Calculated properties

r²SCAN+rVV10 gives the reaction W-O + HBr → W-Br + H-O of one molecule with one W-O bond in amorphous WO3 (at one 1.7 Å bond picked for a low transition state, with the attacked W bonded to 5 O, and the leaving O to 1 W, in the product) (remark: a learned potential made the glass; other bonds change too; its cells are open ones, with large voids; the attacked bond doesn't fully break) an attacked-W Bader charge of 3.04 e, an atoms-in-molecules (AIM) net charge of the leaving oxygen of -1.11 e, a QTAIM charge of the molecule's Br atom of -0.44 e and a net atomic charge of the transferred H from Bader analysis of 0.68 e.